Computed values

SrMg2Ge2 (space group I4/mmm) by DFT-r2SCAN => formation energy -0.5 eV atom⁻¹
ZnBeSi2N4 (space group I-4) by DD-r2SCANH with spin-orbit coupling => theoretical energy gap 5.6 eV
BaZnSe2 (space group I-42d) by DFT-r2SCAN => mean atomic volume 28 A^3/atom
bismuth(III) arsenate (space group I41/amd) by a calculation of effective masses (r2SCAN on HSE06's structure, without spin-orbit coupling) => vertical energy spacing from the valence band edge to the next band below 0.38 eV
K8Ba7SnNb8S32 (space group Pm) by HSEsol => formation energy -1.5 eV atom⁻¹
HfNTe (space group P4/nmm), (001) surface by DFT-r2SCAN => surface energy 0.0 J m-2
Ca4Cd3ZnHf8O24 (space group Pmc21) by DFT-r2SCAN => formation energy -3.2 eV atom⁻¹
Rh4GeSbAs2 (space group Pm) by r2SCAN+rVV10 => theoretical density 9.76 g/cm³, signed distance to the hull of all other phases (positive above) 25 meV per atom, cohesive energy 5.08 eV atom⁻¹, DOS at the Fermi level 0.39 per eV per atom
Ti2TcPd5 (space group Pmmm) by DFT-r2SCAN => theoretical density 10.22 g/cm³, signed distance to the hull of all other phases (positive above) 107 meV per atom, cohesive energy 5.01 eV atom⁻¹, DOS at the Fermi level 0.74 per eV per atom
HfSi2N4 (space group P-3m1), (0001) surface plane by HSE06, as a correction to r2SCAN+rVV10 => HSE06 ionization potential of the most stable surface 7.07 eV, HSE06 electron affinity 4.97 eV
PdIr2O6 (space group P42/mnm), (110) surface plane by DFT-r2SCAN => WF 6.5 eV
Lu3Ti13C8 (space group R-3m) by DFT-r2SCAN => theoretical density 5.93 g/cm³, signed distance to the hull of all other phases (positive above) 123 meV per atom, cohesive energy 6.25 eV atom⁻¹, DOS at the Fermi level 0.59 per eV per atom
Li2Ca(CO3)2·2H2O (space group P21/c) by r2SCAN+rVV10 => net spin moment 0.0 Bohr magnetons per atom
HfGe3O8 (space group P-3m1) by DFT-PBEsol => E_b (hydrogenic donor) 22.4 meV, orbit radius of a donor electron in the hydrogenic model 19.6 Å, static permittivity ε_s in the screened Coulomb potential of a point charge 16.3
Lu2CoRuGa2 (space group Pmc21) by DFT-r2SCAN => mean atomic volume 18 A^3/atom
CsSc2ThAsTe3 (space group R3m) by DFT-r2SCAN => mean atomic volume 31 A^3/atom
Al10C3N6 (space group R3m) by DFT-r2SCAN => mean atomic volume 11 A^3/atom
LiCu2Se2 (space group P-421m) by DFT-r2SCAN => theoretical density 5.44 g/cm³, signed distance to the hull of all other phases (positive above) 11 meV per atom, cohesive energy 3.44 eV atom⁻¹, DOS at the Fermi level 0.55 per eV per atom
Sr2ZrGeO6 (space group I4/m) by PBE0 => theoretical direct band gap 6.83 eV, theoretical band gap with SOC 6.80 eV, theoretical density 5.86 g/cm³, signed distance to the hull of all other phases (positive above) 24 meV per atom
Hg2AlBr5 (space group P21), point defect v_Hg^0, Hg-rich chemical potentials by r2SCAN+rVV10 => E_f 0.8 eV
SmScS3 (space group Pnma), (101) surface plane by the study of adsorption in HSE06+D4 (starting from r2SCAN's structures) => CO adsorption energy (HSE06+D4) -0.61 eV
Ta2Ge3 (space group I4/mmm) by DFT-r2SCAN => formation energy 0.0 eV atom⁻¹
La3NbO7 (space group Pnma) by an optimally tuned hybrid with spin-orbit coupling => theoretical energy gap 5.2 eV [expt.: La3NbO7 (phase not stated): band gap = 3.9 eV (powder)]
Mg2Ti3Pd17Au6 (space group R-3m) by DFT-r2SCAN => mean atomic volume 15 A^3/atom
Cu3TaTe2Se2 (space group F-43m) by DFT-HSE06 => theoretical direct band gap 2.28 eV, theoretical band gap with SOC 1.89 eV
Cs2CaMgCl6 (space group Fm-3m) by r2SCAN+rVV10 => bulk modulus B_0 34 GPa
YBi2CuO4Br2 (space group I-4m2) by DFT-HSE06 => net spin moment 0.0 Bohr magnetons per atom
Zn6SiCl16 (space group I-43m) by DFT-r2SCAN => formation energy -1.4 eV atom⁻¹
MnGaO3 (space group P-1), (1-10) surface plane by the study of adsorption in HSE06 (starting from r2SCAN's structures) => E_ads of OH (HSE06) 1.15 eV
FeNi3 (space group Cmmm) by DFT-r2SCAN => maximum magnetic moment on an individual atom 3.05 Bohr magnetons, magnetisation μ_0M 1.38 T, spin polarization ratio at the Fermi energy (absolute value) 66 %, energy change from FM to the most stable non-FM ordering 84 meV per magnetic atom [expt.: FeNi3 (Cu3Au (L1_2) type, ordered, Pm-3m): saturation magnetisation = 1.265 T (298 K); FeNi3 (Pm-3m): ordered moment = 3 μB (for Fe, ordered alloy, approximate value, neutron scattering)]
SrNdGaO4 (space group Cmcm) by r2SCAN, over all directions => m_e* 0.52 m_0
Lu2Co2Ga (space group Immm), (013) surface plane, ISPIN = 1 by DFT-PBEsol => WF 3.6 eV